tetragonal Co2RuNi2Al5 [P4mm, tetragonal]; SevenNet-l3i5 (machine-learned potential); bulk modulus 180 GPa
tetragonal Hg2Zn5Te7 [I-4m2, tetragonal]; GGA-PBEsol; bulk modulus 48 GPa
monoclinic Mo6C5 [C2/m, monoclinic]; SevenNet-l3i5 (machine-learned potential); bulk modulus 250 GPa
SrCuMn2F8 [Cmmm]; MACE-MPA-0 (machine-learned potential); bulk modulus 64 GPa
SnSi5 [R32], on the lattice of GeSi5; r2SCAN meta-GGA; bulk modulus 112 GPa
BaZnS2O8 [P-3]; MACE-MPA-0 (machine-learned potential); bulk modulus 39 GPa
trigonal In5AlAs4Sb2 [P3m1, trigonal]; PET-OMAD-S (machine-learned potential); bulk modulus 50 GPa
Ag [Fm-3m]; GGA-PBEsol; bulk modulus 119 GPa; vs lab value: bulk modulus 101 GPa (fcc, 298 K)